Calculated properties

Crystal, Symmetry, Theory, Formation energy from the elements [eV atom⁻¹]
ZnIn2GeN4, "I-4, tetragonal", r²SCAN+rVV10, -0.24
LaAlN2, "Pbca, orthorhombic", HSE06 hybrid DFT, -1.27
HgBe3Te4, "I-42m, tetragonal", HSEsol, -0.41
La3AgIn2Se8, I-42d, r²SCANh, -1.55
NaPt2S3, "R-3m, rhombohedral", optB86b-vdW, -0.63
Ba4Bi3CdO12, "R-3c, rhombohedral", r2SCAN meta-GGA, -1.98
MgSi2C2, "P63/mmc, hexagonal", HSE06 hybrid DFT, -0.12
LaNb3O6, "P-62m, hexagonal", r2SCAN meta-GGA, -2.99